At the PET-OMAD-S (machine-learned potential) level, Mg2AuAg [Fm-3m, no. 225] shows a lowest q = 0 optical phonon frequency ν_opt (minus sign if imaginary) of 76.20 cm-1.
At the DFT (PBEsol) level, ZnHF [F-43m, no. 216] shows a lowest q = 0 optical phonon frequency ν_opt (minus sign if imaginary) of 175.9 cm-1, an average electronic part of the relative permittivity of 5.486, a directionally averaged long-wavelength refractive index of 2.342 and a refractive index difference ne − no of 0.000.
According to MACE-MPA-0+D3(BJ) (machine-learned potential), MgGeN2 [R3m, no. 160] (+0.8% (0001) biaxial strain) has a lowest q = 0 optical phonon frequency ν_opt (minus sign if imaginary) of 146.5 cm-1.
At the vdW-DF-C09 level, zinc-blende CdSe (uniaxial strain ε = +3% along [001]) shows a lowest q = 0 optical phonon frequency ν_opt (minus sign if imaginary) of 176.8 cm-1.
According to DFT (PBE), YAg2 [I4/mmm, no. 139] has a lowest q = 0 optical phonon frequency ν_opt (minus sign if imaginary) of 99.10 cm-1.
According to SevenNet-0 (machine-learned potential), Cu2Co3 [P-3m1, no. 164] has a lowest q = 0 optical phonon frequency ν_opt (minus sign if imaginary) of -67.37 cm-1.
At the r2SCAN meta-GGA level, Sn2CO6 [C2] shows a lowest q = 0 optical phonon frequency ν_opt (minus sign if imaginary) of 80.80 cm-1.
At the MACE-MPA-0 (machine-learned potential) level, Li6S2HI [C2, no. 5] shows a lowest q = 0 optical phonon frequency ν_opt (minus sign if imaginary) of 28.92 cm-1.
At the PET-OMat-S (machine-learned potential) level, Au2PdIn [Pmmm] shows a lowest q = 0 optical phonon frequency ν_opt (minus sign if imaginary) of 65.25 cm-1.
According to PET-OMat-S (machine-learned potential), layered α-LiAlO2 (uniaxial strain ε = -0.5% along [0001]) has a lowest q = 0 optical phonon frequency ν_opt (minus sign if imaginary) of 231.6 cm-1.
At the DFT (PBE) level, nickeline (NiAs) ((0001) biaxial strain, ε∥ = -3%, ε⊥ = 0) shows a lowest q = 0 optical phonon frequency ν_opt (minus sign if imaginary) of 151.9 cm-1.
At the DFT (PBEsol) level, ordered Sc0.5In0.5N [R-3m, no. 166] shows a lowest q = 0 optical phonon frequency ν_opt (minus sign if imaginary) of 133.3 cm-1 and an average electronic part of the relative permittivity of 9.109.
According to DFT (PBEsol), Ga3AsSb2 [Imm2, no. 44] (constrained to the In3AsSb2 lattice) has a lowest q = 0 optical phonon frequency ν_opt (minus sign if imaginary) of 60.84 cm-1.
According to MACE-MPA-0 (machine-learned potential), TaNbV3Mn [R3m, no. 160] has a lowest q = 0 optical phonon frequency ν_opt (minus sign if imaginary) of 140.5 cm-1.
According to DFT (PBEsol), ordered Sn0.5Si0.5O2 [Cmmm, no. 65] ((001) biaxial strain, ε∥ = +3%, ε⊥ = 0) has a lowest q = 0 optical phonon frequency ν_opt (minus sign if imaginary) of 162.0 cm-1, an average electronic part of the relative permittivity of 4.340 and a directionally averaged long-wavelength refractive index of 2.083.
At the RPBE+D3 level, InB3Sb4 [P-43m, no. 215] shows a lowest q = 0 optical phonon frequency ν_opt (minus sign if imaginary) of 68.72 cm-1.